DFT results

Tin replacing arsenic (Sn(As)) in tetragonal K2CaMgAs2 (P-4m2) (1 in 8) was studied in HSE06 (remark: doubtful), where its calculated widest gap near the Fermi level equals 0.733 eV. Within HSE06, bismuth replacing selenium (Bi(Se)) (site 1 of 5) in a sheet of NbW4S5Se5 (1 in 10) is found to have a calculated widest gap near the Fermi level of 1.482 eV and a calculated gap between filled and empty levels of 0.000 eV.